{"compound": "the reaction IrCl3* + Si* → IrCl2* + SiCl* on Si-terminated IrSi(011) (axes b < a < c) precovered with 7.6 Si per nm²", "system": "1.57 nm² cell", "method": "r²SCAN+rVV10//rev-vdW-DF2", "remark": "the same calculation in rev-vdW-DF2 missed its lab check on clean surfaces' barriers; the surface itself rearranges; the clean surface was searched harder than the layer; the clean surface's value is doubtful", "ETS(covered) − ETS(clean), both relative to the gas phase [eV]": -1.06}
{"compound": "the reaction CH3CH2I* → C2H5* + I* on Ru(0001) precovered with 1.3 PhEt per nm²", "system": "1.59 nm² cell, PhEt: ethylbenzene", "method": "r²SCAN+rVV10//rev-vdW-DF2", "remark": "the same calculation in rev-vdW-DF2 missed its lab check on clean surfaces' barriers; the clean surface's cell may differ in width", "ETS(covered) − ETS(clean), both relative to the gas phase [eV]": 0.49}
{"compound": "reaction Rh(CH2CHCHCH2)(Cp)* → Rh(cyclo[CCHCHCHCH])(CH2CHCHCH2)* + H* on Rh(211) precovered with 7.9 NH per nm²", "system": "lateral cell area: 1.78 nm²", "method": "r²SCAN+rVV10//rev-vdW-DF2", "remark": "the same calculation in rev-vdW-DF2 missed its lab check on clean surfaces' barriers; the slab's lower magnetic state isn't used; it binds differently on the clean surface", "ETS(covered) − ETS(clean), both relative to the gas phase [eV]": 3.14}
{"compound": "reaction Sc(acac)3* → Sc(CH3C(O)CHC(CH2)O)(acac)2* + H* on Al/Sc-terminated Al3Sc(111) precovered with 1.5 acac per nm²", "system": "2.03 nm² cell, acac: acetylacetonate", "method": "RPBE//rev-vdW-DF2", "remark": "the barrier may be too high, as the path starts above the reactants' lowest state; the layer rearranges into a higher form than its reference, and a lower one may exist; it binds differently on the clean surface", "ETS(covered) − ETS(clean), both relative to the gas phase [eV]": 1.03}
{"compound": "reaction MoHCp(CO)3* + H* → MoH(CO)3* + CpH* on Mo(110) precovered with 11.4 H per nm²", "system": "lateral cell area: 1.75 nm²", "method": "r²SCAN+rVV10//rev-vdW-DF2", "remark": "the same calculation in rev-vdW-DF2 missed its lab check on clean surfaces' barriers; the barrier may be far too high, as the path may not begin at the reactant's lowest pose; the path's real top is probably higher; only an estimate, as no saddle converged; the clean surface's cell may differ in width; the clean surface's value is doubtful", "ETS(covered) − ETS(clean), both relative to the gas phase [eV]": 1.94}
{"compound": "the reaction Ni(CH2CHCH2)(Cp)* → Ni(Cp)* + CH2CHCH2* on Ni/Si-terminated NiSi(111) precovered with 4.3 I per nm²", "system": "1.16 nm² cell", "method": "rev-vdW-DF2", "remark": "this method missed its lab check on clean surfaces' barriers; the layer rearranges into a higher form than its reference, and a lower one may exist; the clean surface was searched harder than the layer; it binds differently on the clean surface", "ETS(covered) − ETS(clean), both relative to the gas phase [eV]": 1.72}
{"compound": "the reaction TiF4* → TiF3* + F* on Al-terminated Al3Ti(110) precovered with 17.1 Al per nm²", "system": "1.4 nm² cell", "method": "rev-vdW-DF2", "remark": "this method missed its lab check on clean surfaces' barriers; a structure isn't fully relaxed; DFT didn't follow the whole path; it binds differently on the clean surface", "ETS(covered) − ETS(clean), both relative to the gas phase [eV]": 0.99}
{"compound": "surface reaction SiCl4(a) → SiCl3(a) + Cl(a) on the Si termination of Mo3Si(110) in the presence of 5.9 preadsorbed Si atoms per nm²", "system": "lateral cell area: 1.35 nm²", "method": "rev-vdW-DF2", "remark": "this method missed its lab check on clean surfaces' barriers; the clean surface's value is doubtful; it binds differently on the clean surface", "ETS(covered) − ETS(clean), both relative to the gas phase [eV]": 0.86}
{"compound": "reaction Al(CH3)2Cl* → Al(CH3)2* + Cl* on Al-terminated γ-TiAl(110) precovered with 8.8 CH3 per nm²", "system": "lateral cell area: 1.37 nm²", "method": "RPBE//rev-vdW-DF2", "remark": "the layer has a lower arrangement that the search missed; the barrier may be too high, as the path starts above the reactants' lowest state; the saddle has no imaginary mode on a rigid slab; the surface itself rearranges; counts from the reactant's rearranged layer; the top may be too high, as its layer is in a higher form than the reactant's; the search may have missed a lower arrangement of the layer; may include a further rebuilding of the surface; the layer is metastable; it binds differently on the clean surface", "ETS(covered) − ETS(clean), both relative to the gas phase [eV]": 3.26}
{"compound": "the reaction Co(CO)3(NO)* → Co(CO)2(NO)* + CO* on Si-terminated CoSi2(111) precovered with 5.4 CH3 per nm²", "system": "1.12 nm² cell", "method": "optB88-vdW//rev-vdW-DF2", "remark": "the same calculation in rev-vdW-DF2 missed its lab check on clean surfaces' barriers; the surface itself rearranges; it binds differently on the clean surface; the clean surface's value is doubtful", "ETS(covered) − ETS(clean), both relative to the gas phase [eV]": -0.63}
{"compound": "IrF6(ads) → IrF5(ads) + F(ads) on Ir(211) at a H precoverage of 5.5 nm⁻²", "system": "lateral cell area: 1.09 nm²", "method": "RPBE//rev-vdW-DF2", "remark": "it binds differently on the clean surface", "ETS(covered) − ETS(clean), both relative to the gas phase [eV]": 1.27}
{"compound": "the reaction Ru(acac)2(CO)2* → Ru(acac)(CO)2* + acac* on Al-terminated RuAl(100) precovered with 22.3 Ru per nm²", "system": "1.61 nm² cell, acac: acetylacetonate", "method": "RPBE//rev-vdW-DF2", "remark": "the program warned about an electronic state; the search may have missed a lower arrangement of the layer; the clean surface was searched harder than the layer; DFT didn't follow the whole path; it binds differently on the clean surface", "ETS(covered) − ETS(clean), both relative to the gas phase [eV]": 0.08}
{"compound": "decomposition of SiH2Cl2* to SiH2Cl* + Cl* over silicon-terminated NbSi2(10-12) with preadsorbed bromine (6.5 atoms/nm²)", "system": "lateral cell area: 1.53 nm²", "method": "rev-vdW-DF2", "remark": "this method missed its lab check on clean surfaces' barriers; the surface itself rearranges; the layer rearranges into a higher form than its reference, and a lower one may exist; only an estimate, as no saddle converged; it binds differently on the clean surface", "ETS(covered) − ETS(clean), both relative to the gas phase [eV]": 1.53}
{"compound": "the reaction SiH4* + Cl* → SiH3* + HCl* on Si-terminated tetragonal MoSi2(112) precovered with 8.1 Cl per nm²", "system": "1.24 nm² cell", "method": "r²SCAN+rVV10//rev-vdW-DF2", "remark": "the same calculation in rev-vdW-DF2 missed its lab check on clean surfaces' barriers; the layer has a lower arrangement that the search missed; the barrier may be too high, as the path starts above the reactants' lowest state; the surface itself rearranges; the layer rearranges into a higher form than its reference, and a lower one may exist; may include a further rebuilding of the surface", "ETS(covered) − ETS(clean), both relative to the gas phase [eV]": 1.85}
{"compound": "reaction CH3C(C)O* → CH3CC* + O* on Si-terminated MnP-type RhSi(011) (axes b < a < c) precovered with 15.2 Si per nm²", "system": "lateral cell area: 1.58 nm²", "method": "RPBE//rev-vdW-DF2", "remark": "the barrier may be too high, as the path starts above the reactants' lowest state; the surface itself rearranges; the clean surface was searched harder than the layer", "ETS(covered) − ETS(clean), both relative to the gas phase [eV]": -0.08}
{"compound": "decomposition of TaCl* to Ta* and Cl* on the (10-12) surface of TaSi2, Si-terminated and precovered with 15.7 Si per nm²", "system": "lateral cell area: 1.53 nm²", "method": "RPBE//rev-vdW-DF2", "remark": "the layer has a lower arrangement that the search missed; the surface itself rearranges; the layer rearranges into a higher form than its reference, and a lower one may exist; the layer is metastable; only an estimate, as no saddle converged; the top lies below the separated reactants or products", "ETS(covered) − ETS(clean), both relative to the gas phase [eV]": -1.44}